## Nb2CuCS2 in P3m1, neutral Cu-on-S antisite (6-fold site), 24-atom cell
TM results
electronic DOS in a window of about ±0.4 eV centered on the Fermi energy: 0.298 states/eV per atom